Crystal & Symmetry & System & Theory & Remark & Calculated band gap E$_{g}$ [eV] \\
\hline
Cu9 Na1 Si3 & C2/m, #12 & - & r²SCAN & - & 0.00 \\
InGa7Sb8 & F-43m & - & evGW0 & - & 0.59 \\
ordered Hf$_{0.75}$Zr$_{0.25}$O$_{2}$ & P-1, #2 & - & r²SCAN & - & 4.43 \\
Al2 As4 Ca3 & C2/c, #15 & - & HSE06 & - & 1.73 \\
gadolinium vanadate & I4$_{1}$/a, #88 & - & HSE06 & - & 4.46 \\
Hg1 In1 P1 Te1 & R3m, #160 & - & HSE06 & without spin-orbit coupling & 0.13 \\
Ca8La8Fe8Sn7RuO48 & P1 & - & HSEsol & - & 2.03 \\
Ca1 F48 Ru8 Sr7 & P-1, #2 & - & HSE06 & - & 2.56 \\
Ba1 Cu1 Nd2 O5 & P4/mbm, #127 & - & HSE06 & 4f levels left out & 3.60 \\
As12 Pb1 Sb4 Si8 Zn7 & P1, #1 & - & r²SCANh & - & 0.63 \\
B1 Ga1 Ta2 & P6$_{3}$/mmc, #194 & nonmagnetic calculation & r²SCAN & - & 0.00 \\
Al3 C6 Nb4 & P6$_{3}$/mmc, #194 & - & HSE06 & - & 0.00 \\